| Formula | Symmetry | System | Method | Remark | Result |
|---|---|---|---|---|---|
| AlIn2F6 | C2/m | oxygen atom occupying a fluorine lattice site (2-fold site), 8.33% O substitution | r²SCAN | - | mean distance from the doped site to its nearest neighbour 1.789 Å; change in volume per atom 1.654 % |
| NiNaAsO4 | R-3 | chlorine atom occupying an oxygen lattice site (3-fold site), substitution level 1/24 | r²SCAN | - | mean distance from the doped site to its nearest neighbour 2.225 Å; change in volume per atom 1.151 % |
| RbGeF2Cl | P21/m | O substituting for Cl, 1 in 6 | r²SCAN | - | mean distance from the doped site to its nearest neighbour 1.780 Å; change in volume per atom -3.554 % |
| AgNCO | P2_1/m | chlorine atom occupying an oxygen lattice site, substitution level 1/8 | r2SCAN+D3(BJ) | - | mean distance from the doped site to its nearest neighbour 2.591 Å |
| CuBC4N4 | P-43m | bismuth atom occupying a carbon lattice site, substitution level 1/16 | GGA-PBEsol | - | mean distance from the doped site to its nearest neighbour 1.916 Å; change in volume per atom 5.521 % |
| BaO6Cl2 | Fdd2 | S substituting for O (site 2 of 3), 1 in 24 | HSE06 | - | mean distance from the doped site to its nearest neighbour 2.021 Å; change in volume per atom 2.582 % |
| PbK2O2 | P-1 | fluorine atom occupying an oxygen lattice site (site 1 of 4), substitution level 1/16 | HSE06 | doubtful: a label or description may not fit the structure that was computed | mean distance from the doped site to its nearest neighbour 2.503 Å |
| GaTlK2F6 | R-3 | oxygen atom occupying a fluorine lattice site, substitution level 1/18 | HSE06 | - | mean distance from the doped site to its nearest neighbour 1.917 Å; change in volume per atom -3.103 % |
| RbK2SbBr6 | R3 | Te substituting for Br (site 2 of 2), 1 in 18 | GGA-PBEsol | - | mean distance from the doped site to its nearest neighbour 2.836 Å; change in volume per atom -2.948 % |
| CaV2O6 | C2/m | Ge substituting for O (site 3 of 3), 1 in 18 | r²SCAN | - | mean distance from the doped site to its nearest neighbour 1.818 Å |
| VCsCl6 | F-43m | sulfur atom occupying a chlorine lattice site, substitution level 1/24 | r²SCAN | - | mean distance from the doped site to its nearest neighbour 2.038 Å; change in volume per atom 0.355 % |
| Cd2RuC6N6 | P-31m | arsenic atom occupying a nitrogen lattice site, 16.7% As substitution | HSE06 | - | mean distance from the doped site to its nearest neighbour 1.749 Å; change in volume per atom 26.35 % |
| HfHg3S2Cl6 | P2_1/c | tellurium atom occupying a chlorine lattice site (site 2 of 3), substitution level 1/24 | GGA-PBEsol | doubtful: a label or description may not fit the structure that was computed | mean distance from the doped site to its nearest neighbour 2.716 Å |
| AgRbH2Br4 | I222 | oxygen atom occupying a bromine lattice site, substitution level 1/16 | r²SCAN | - | mean distance from the doped site to its nearest neighbour 0.973 Å; change in volume per atom -2.039 % |
| K2BF6 | Cm | oxygen atom occupying a fluorine lattice site (site 4 of 4), 16.7% O substitution | r²SCAN | - | mean distance from the doped site to its nearest neighbour 1.495 Å; change in volume per atom 2.373 % |
| SiC2N4 | Pn-3m | fluorine atom occupying a nitrogen lattice site, substitution level 1/16 | HSE06 | - | mean distance from the doped site to its nearest neighbour 1.577 Å; change in volume per atom 0.989 % |
| AgSeF5 | Cc | chlorine atom occupying a fluorine lattice site (site 5 of 5), 5% Cl substitution | GGA-PBEsol | doubtful: a label or description may not fit the structure that was computed | mean distance from the doped site to its nearest neighbour 2.415 Å |
| SrBa2SeO6 | Fm-3m | arsenic atom occupying an oxygen lattice site, substitution level 1/24 | r²SCAN | - | mean distance from the doped site to its nearest neighbour 2.242 Å; change in volume per atom 5.553 % |
| MgSeO4 | Pnma | bromine atom occupying an oxygen lattice site (site 3 of 3), substitution level 1/32 | HSE06 | doubtful: a label or description may not fit the structure that was computed | mean distance from the doped site to its nearest neighbour 2.543 Å |
| TiCs2F4Cl2 | C2/m | sulfur atom occupying a chlorine lattice site, substitution level 1/8 | GGA-PBEsol | - | mean distance from the doped site to its nearest neighbour 2.419 Å |
| Cr2Ta2O11 | R-3m | sulfur atom occupying an oxygen lattice site (site 3 of 3), substitution level 1/22 | r2SCAN+rVV10 | - | mean distance from the doped site to its nearest neighbour 2.077 Å; change in volume per atom 3.162 % |
| TaLaBa2O6 | C2/m | arsenic atom occupying an oxygen lattice site (4-fold site), substitution level 1/24 | r²SCAN | - | mean distance from the doped site to its nearest neighbour 2.573 Å; change in volume per atom 2.402 % |
| MoVO5 | P4/n | chromium atom occupying a vanadium lattice site, substitution level 1/4 | r2SCAN+rVV10 | doubtful: the run may have ended in a false, metastable or unconverged electronic or spin state | mean distance from the doped site to its nearest neighbour 1.649 Å |
| thortveitite-type Y2Si2O7 | - | germanium atom occupying an oxygen lattice site (site 3 of 3), 4.76% Ge substitution | HSE06 | - | mean distance from the doped site to its nearest neighbour 2.053 Å; change in volume per atom 3.506 % |
| monoclinic MoZnO4 | - | hydrogen atom occupying an oxygen lattice site (2-fold site), substitution level 1/16 | HSE06 | - | mean distance from the doped site to its nearest neighbour 1.682 Å; change in volume per atom 11.97 % |
| InSiTe3 | P-31m | ruthenium atom occupying a tellurium lattice site, 16.7% Ru substitution | r2SCAN+rVV10 | - | mean distance from the doped site to its nearest neighbour 2.293 Å; change in volume per atom -16.17 % |
| TiS3 | P2_1/m | nickel atom occupying a sulfur lattice site (site 2 of 3), 16.7% Ni substitution | r2SCAN+rVV10 | - | mean distance from the doped site to its nearest neighbour 2.195 Å; change in volume per atom 0.854 % |
| Ag2TeSe4 | Pbam | arsenic atom occupying a selenium lattice site (2-fold site), substitution level 1/16 | r²SCAN | - | mean distance from the doped site to its nearest neighbour 2.278 Å |
| NiK2Br5 | P4/mmm | chlorine atom occupying a bromine lattice site (5-fold site), substitution level 1/20 | r²SCAN | doubtful: the cells may differ in a second way, such as a distortion that only some of them made, so their differences needn't come from the stated change | mean distance from the doped site to its nearest neighbour 2.313 Å; change in volume per atom -0.143 % |
| ZnSiO3 | Ibam | sulfur atom occupying an oxygen lattice site (site 1 of 3), substitution level 1/24 | r²SCAN | - | mean distance from the doped site to its nearest neighbour 2.109 Å; change in volume per atom -5.794 % |
| RuK2Br6 | Fm-3m | selenium atom occupying a bromine lattice site, substitution level 1/24 | r²SCAN | - | mean distance from the doped site to its nearest neighbour 2.206 Å; change in volume per atom -0.193 % |
| CuSO4 | P-42c | nitrogen atom occupying an oxygen lattice site, substitution level 1/16 | GGA-PBEsol | - | mean distance from the doped site to its nearest neighbour 1.632 Å; change in volume per atom -0.530 % |